Simulation summary

When the band of the O-H stretch of OH bonded to Si (the lower in wavenumber of 2 such; 2 modes per cell) at the reacting site after the step O-HfCl3* + Me2NNH2 → O-HfCl2(NHNMe2)* + HCl (earlier: HfCl4 binds at O-H and loses Cl as HCl) on (101) surface of α-cristobalite SiO2 with 4.9 Q³ silanols/nm² (in-plane cell area of 1.6 nm²) is calculated with rev-vdW-DF2 (remark: the product may have lower forms), the average length of the bonds undergoing the stretching vibration is 0.973 angstrom.